First-principles data

Crystal; Space group; Case; Theory; Remark; Result; measured
willemite-II silicon nitride; -; -; GLLB-SC; -; calculated Eg^dir 7.061 eV; Si3N4 (γ, spinel, Fd-3m): band gap = 5.05 eV
CaCl2-type calcium bromide; Pnnm; -1% uniaxial strain along [010]; GLLB-SC; -; effective mass of electrons 0.36 m0; -
wurtzite AlP; P63mc; at 1 GPa; DFT (PBEsol); without LO-TO splitting; ω_max(Γ) 439 cm-1; -
orthorhombic VNbS₄; Cmmm; -; DFT (PBE); -; "density of electronic states g(E) within roughly 0.2 eV on either side of the Fermi level 0.705 states/eV per atom; spin polarization P close to the Fermi level 24.68 %; largest single-site spin moment (m_max) 0.846 Bohr magnetons"; -
orthorhombic perovskite barium titanate; -; +1.5% biaxial strain in the (001) plane; hybrid DFT (HSE06); -; calculated Eg^dir 4.377 eV; unstrained BaTiO3 (tetragonal, P4mm): smallest direct gap = 3.13 eV (single crystal, 298 K, from k^2 extrapolation, optical absorption edge)
Fe3CoB4; Pm; -; PET-OMat-S (machine-learned potential); -; bulk modulus K 263 GPa; -
tetragonal Ca₂ScVO₆; I4/m; +1% biaxial strain in the (001) plane; DFT-LDA; -; "strain energy 2.069 meV atom⁻¹; average in-plane stress (tensile positive) 3.028 GPa"; -
GaAl2N3; P3m1; -; MACE-MPA-0 (machine-learned potential); -; formation energy per atom -1.15 eV atom⁻¹; -